According to HSE06+D3, dimorphite (As4S3) (space group Pnma) (at 1.5 GPa) has a d_max from S to its first coordination shell of 2.236 angstrom and a (V − V0)/V0 of -14.56 %. According to PET-OMAD-S (machine-learned potential), monoclinic Zr4Se3Te5 (space group No. 8) (remark: doubtful: it includes the strain energy of another functional's geometry) has an enthalpy of formation of -0.94 eV atom⁻¹. According to r2SCAN+SOC, hexagonal Ag2Lu (space group No. 191) has an enthalpy of formation of -0.21 eV atom⁻¹. At the rev-vdW-DF2 level, tetragonal PtLaGe2Si (space group No. 107) shows a theoretical band gap Eg of 0.00 eV. According to r2SCAN meta-GGA, tetragonal InAlSc4Si4 (space group No. 83) has a R at 589 nm of 52.46 %, an optical constant n at 589 nm of 3.864, an extinction coefficient at 589 nm of 2.975, an optical constant n at 193 nm of 1.577 and an extinction coefficient at 193 nm of 2.442. According to HSE06 hybrid DFT, monoclinic InAu6Ag2Sb (space group No. 5) has a DOS within ~0.2 eV of EF of 0.216 states/eV per atom. At the PET-MAD-S 1.6 (machine-learned potential) level, rhombohedral TiAg3F7 (space group No. 160) (remark: without LO-TO splitting) shows a highest phonon wavenumber at q = 0 (without LO–TO splitting) of 545 1/cm. At the HSE06 hybrid DFT level, BeCdHgSe3 (space group Cm) shows an enthalpy of formation of -0.62 eV atom⁻¹. At the GGA-PBEsol level, PbMoF6 (space group P312) shows a net spin moment of 0.25 Bohr magnetons per atom. According to GGA-PBEsol, hexagonal Tl3RuY3Ge2 (space group No. 189) has an enthalpy of formation of -0.47 eV atom⁻¹. According to GAM, rhombohedral ZrLa2MgO6 (space group No. 148) has a reciprocal of the direction-averaged inverse hole effective mass of 1.213 m₀. According to MACE-MPA-0 (machine-learned potential), TiNi2Si6 (space group P-3m1) (-2% biaxial strain in the (0001) plane) has a strain energy Es of 8.660 meV atom⁻¹ and a direction-averaged in-plane stress σip (positive for tension) of -4.751 GPa. At the r2SCAN meta-GGA level, tetragonal TiZrPb2N4 (space group No. 99) shows a theoretical lowest direct band-gap energy E_dir of 0.879 eV. According to HSE06 hybrid DFT, Mn2Pt10AsP (space group I4/mmm) (no spin) has a DOS within ~0.4 eV of EF of 0.309 states/eV per atom and an energy referenced to the solution from a ferromagnetic initial guess of 4323 meV per Mn atom. At the PET-OMat-S+D3(BJ) (machine-learned potential) level, monoclinic Sn2ZrS4Se2 (space group No. 8) shows a min. optical phonon freq. at Γ (imag. as negative) of 38.92 1/cm. At the HSEsol level, Nb6Sn2As (space group P-62m) (on the lattice of Hf6Sn2As) shows a DOS within ~0.2 eV of EF of 0.663 states/eV per atom.